Calculated properties

With DD-RSH-CAM, we obtain for As_Sb in rhombohedral diantimony tritelluride (#166) a r_min(As–Te), charge state q = 0 of 2.78 Å and an As off-site displacement, q = 0 of 0.03 Å.
With HSE06 hybrid DFT, we obtain for As_i in rhombohedral dibismuth tritelluride a r_min(As–Te), charge state q = +3 of 2.88 Å and a r_min(As–Te), charge state q = -1 of 2.52 Å.